DFT results

r²SCAN+rVV10 predicts that rutile TiO2 codoped with 1 Dy_Ti and 1 F_O per 16 f.u. (lowest-energy configuration found, relaxed to zero stress, space group Cm, parent rutile axes with a ≤ b) (remark: this method missed its lab check; the rutile cell can't hold a distortion that may lower it; the cell is polar, so this may be a frozen ferroelectric's response; undoped rutile TiO2 comes out much too soft) has a soft-mode frequency along a of 71 cm-1, a soft-mode frequency along b of 71 cm-1, a soft-mode frequency along c of 60 cm-1, a soft-mode share of the ionic permittivity along a of 0.41, a soft-mode share of the ionic permittivity along b of 0.42 and a soft-mode share of the ionic permittivity along c of 0.49. r²SCAN gives an In atom (bonded to 5 O; 3.56 Å from the defect) at an O vacancy holding one H (charge +1; as H on metal; the missing O was bonded to 3 In; nearest metals In at 1.7 Å, In at 2.0 Å, In at 3.3 Å, Zn at 3.5 Å and In at 3.6 Å) in amorphous In-Zn mixed oxide with a molar In-to-Zn ratio of 2:1 (remark: not checked against measurements; a learned potential made the glass; includes a lasting rearrangement of the glass; without the cell's charged background, about 0.2 eV higher per unit of positive charge; with the core hole its sign may differ) an initial-state In 1s binding-energy shift (relative to its element's mean in the defect-free film) of 0.19 eV and an initial-state In 1s binding-energy shift (relative to the same atom without the defect) of -0.01 eV.